At the PBEsol level, ZrIrPdAl (space group F-43m) (remark: without LO-TO splitting) shows a highest-frequency Γ mode without LO–TO splitting of 257 cm-1.
According to vdW-DF3-opt2, HfNi2Si2 (space group I4/mmm) has a density of states within about 0.4 eV of the Fermi energy of 0.546 states/eV per atom.
At the PBEsol level, the (1 0 0) surface of Mg5La2Sc (space group I4/mmm) (5.0 Å thin film) (remark: doubtful: the cells may differ in a second way, such as a distortion that only some of them made, so their differences needn't come from the stated change) shows a work function of 3.45 eV.
At the BLYP+D3(BJ) level, the (11-20) surface of ordered In0.25Ga0.5Al0.25P (space group P3m1) (5.9 Å thin film) shows a calculated E_gap of 1.22 eV.
At the HSE06 level, the (0 1 0) surface of ordered In0.6Al0.4P0.6Sb0.4 (space group Cm) (6.3 Å thin film) shows a surface energy γ of 0.63 J/m².
At the r²SCAN+rVV10 level, a S(O) center (site 3 of 3) in BaMnO3 (space group R3m) (1 of 18 replaced) shows a net spin magnetic moment per cell of 6 μB and a maximum site-projected spin moment of 2.627 μB.
According to HSE06, a (11-20)-cut slab of ordered InP0.75Sb0.25 (approx. thickness: 11 Å, orientation: {110} (parent cubic basis), substitution: As for outermost Sb) has a calculated lowest direct bandgap of 1.414 eV.
At the WC level, Sc2LiAlGa (space group Pmc2_1) shows a calculated E_gap of 0.00 eV.
Experiment gives TiO2 (TiO2 (B), C2/m) a band gap of 3.0 eV (n-type). According to r2SCAN, a Zr(Ti) center (6-fold site) in TiO2(B) (space group C2/m) (1 of 12 replaced) has a calculated maximum bandgap in the neighbourhood of the Fermi energy of 3.261 eV and a calculated occupied-unoccupied gap of 3.261 eV.
At the PBEsol level, the (001) surface of Zr3Au2Zn4 (space group C2/m) (21.0 Å film) shows a surface energy γ of 1.52 J/m².
According to DD-r²SCANH, a Ga(Zn) center (4-fold site) in LaZn3N3 (space group P6_3/mmc) (1 of 18 replaced) (remark: doubtful) has a net spin magnetic moment per cell of 0.999 μB.
At the MACE-MPA-0 (machine-learned potential) level, Pt3Ni2Au (space group P4/mmm) shows a lowest optical phonon frequency at Γ (imaginary shown as negative) of 53.01 cm-1.
According to PBEsol, a neutral Ru(Rh) center (site 1 of 2) in RuRh3Al4 (space group Pmmm) (32-atom supercell) has a density of states within about 0.4 eV of the Fermi energy of 0.254 states/eV per atom.
At the r²SCAN+D3(BJ) level, a neutral Se-on-Te antisite (site 1 of 2) in Hf4SSe5Te2 (space group P3m1) (36-atom cell) shows a density of states within about 0.4 eV of the Fermi energy of 0.143 states/eV per atom.
According to PBEsol, a Re(Mn) center in MnPd3Al4 (space group P4/mmm) (1 of 4 replaced) has a density of states within about 0.4 eV of the Fermi energy of 0.452 states/eV per atom, a spin polarization around the Fermi energy of -24.96 %, a net spin magnetic moment per cell of 5.341 μB and a maximum site-projected spin moment of 2.273 μB.
At the WC level, a Zr(Ti) center in Ti2In5 (space group P4/mbm) (with 12.5% zirconium) shows a density of states within about 0.4 eV of the Fermi energy of 0.670 states/eV per atom.